{"compound": "tetragonal ScOs2Si2", "space_group": "No. 139", "method": "DFT-PBEsol", "ω_log [meV]": 15.5, "intrinsic London penetration depth [nm]": 48, "coherence length ξ of the defect-free superconductor [nm]": 1108, "λ × mean-squared phonon energy [meV²]": 206}
{"compound": "trigonal Sr2C6P", "space_group": "No. 164", "method": "DFT-PBEsol", "ω_log [meV]": 90.7, "λ × mean-squared phonon energy [meV²]": 5580}
{"compound": "hexagonal RaPdTl", "space_group": "No. 189", "method": "DFT-PBEsol", "ω_log [meV]": 6.1, "intrinsic London penetration depth [nm]": 72, "coherence length ξ of the defect-free superconductor [nm]": 320, "relative spread of the superconducting gap Δ_k across the Fermi surface [%]": 20, "λ × mean-squared phonon energy [meV²]": 31}
{"compound": "Zr2CSe MAX phase", "method": "DFT-PBEsol", "ω_log [meV]": 29.0, "λ × mean-squared phonon energy [meV²]": 183}
{"compound": "tetragonal ordered Na0.2Li0.8", "space_group": "No. 87", "method": "DFT-PBEsol", "ω_log [meV]": 17.0, "λ × mean-squared phonon energy [meV²]": 163}
{"compound": "Ti5AlC3H", "space_group": "R3m", "method": "DFT-r2SCAN", "ω_log [meV]": 36.4, "London magnetic penetration depth of the defect-free crystal from r2SCAN [nm]": 72, "coherence length ξ of the defect-free superconductor calculated with the r2SCAN functional [nm]": 3346, "r2SCAN product λ⟨ω²⟩ of EPC constant and mean square phonon frequency [meV²]": 838}
{"compound": "monoclinic YC2", "space_group": "No. 12", "method": "DFT-r2SCAN", "ω_log [meV]": 35.3, "r2SCAN product λ⟨ω²⟩ of EPC constant and mean square phonon frequency [meV²]": 526}
{"compound": "CdIn3", "space_group": "Pm-3m", "method": "DFT-PBEsol", "ω_log [meV]": 5.6, "intrinsic London penetration depth [nm]": 27, "coherence length ξ of the defect-free superconductor [nm]": 415, "relative spread of the superconducting gap Δ_k across the Fermi surface [%]": 30, "λ × mean-squared phonon energy [meV²]": 48}
{"compound": "OsB", "space_group": "P-6m2", "method": "DFT-PBEsol", "ω_log [meV]": 27.9, "λ × mean-squared phonon energy [meV²]": 510}
{"compound": "BaAg2Zn", "space_group": "R-3m", "method": "DFT-PBEsol", "ω_log [meV]": 7.8, "intrinsic London penetration depth [nm]": 46, "coherence length ξ of the defect-free superconductor [nm]": 2181, "λ × mean-squared phonon energy [meV²]": 39}
{"compound": "CuBe3", "space_group": "P63/mmc", "method": "DFT-r2SCAN", "ω_log [meV]": 36.9, "London magnetic penetration depth of the defect-free crystal from r2SCAN [nm]": 29, "coherence length ξ of the defect-free superconductor calculated with the r2SCAN functional [nm]": 894, "superconducting gap variation over the Fermi surface (r2SCAN) [%]": 62, "r2SCAN product λ⟨ω²⟩ of EPC constant and mean square phonon frequency [meV²]": 1004}
{"compound": "Y3ScS2", "space_group": "P4mm", "method": "DFT-PBEsol", "ω_log [meV]": 12.6, "intrinsic London penetration depth [nm]": 88, "coherence length ξ of the defect-free superconductor [nm]": 1935, "λ × mean-squared phonon energy [meV²]": 102}
{"compound": "cubic AcOsN3", "space_group": "No. 221", "method": "DFT-PBEsol", "ω_log [meV]": 19.1, "intrinsic London penetration depth [nm]": 42, "coherence length ξ of the defect-free superconductor [nm]": 161, "relative spread of the superconducting gap Δ_k across the Fermi surface [%]": 31, "λ × mean-squared phonon energy [meV²]": 794}
{"compound": "cubic Li2AgAl", "space_group": "No. 216", "method": "DFT-PBEsol", "ω_log [meV]": 19.6, "λ × mean-squared phonon energy [meV²]": 263}
{"compound": "orthorhombic TaIrZn", "space_group": "No. 63", "method": "DFT-PBEsol", "ω_log [meV]": 11.1, "intrinsic London penetration depth [nm]": 57, "coherence length ξ of the defect-free superconductor [nm]": 116, "relative spread of the superconducting gap Δ_k across the Fermi surface [%]": 102, "λ × mean-squared phonon energy [meV²]": 127, "μ₀H_c(0 K) [mT]": 38}
{"compound": "hexagonal ZrBeB", "space_group": "No. 194", "method": "DFT-r2SCAN", "ω_log [meV]": 36.2, "London magnetic penetration depth of the defect-free crystal from r2SCAN [nm]": 42, "coherence length ξ of the defect-free superconductor calculated with the r2SCAN functional [nm]": 480, "superconducting gap variation over the Fermi surface (r2SCAN) [%]": 43, "r2SCAN product λ⟨ω²⟩ of EPC constant and mean square phonon frequency [meV²]": 944}